Computed values

Within PBE, Al2B3N3P2 [Cm] (at 5 GPa) is found to have a mean electron mass of 0.46 m_e.

Within PW91, Ba₂ZrTiO₆ [Pmm2] is found to have a mean electron mass of 0.78 m_e.

Within PBE+D3(BJ), In2Ga2SSe3 [P3m1] is found to have a mean electron mass of 0.10 m_e.

Within PBE, GeY₂S₄ [I-4m2] is found to have a mean electron mass of 0.38 m_e.

MgZnO₂ [Pm] (biaxial ε_∥ = +1%, (010) plane) was studied in vdW-DF-cx, where its mean electron mass equals 0.26 m_e.

Within r2SCAN, Ga3AlB2N6 [Cm] is found to have a mean electron mass of 0.37 m_e.

HfPtS₄ [P2/m] (biaxial ε_∥ = +1.6%, (001) plane) was studied in LDA (VWN) (remark: doubtful: the k-points may have missed a band edge, or a crossing of bands), where its mean electron mass equals 0.44 m_e.

Within PBEsol, TiSiO₄ [C2/m] (+3% axial strain along [010] at fixed cross-section) is found to have a mean electron mass of 1.26 m_e.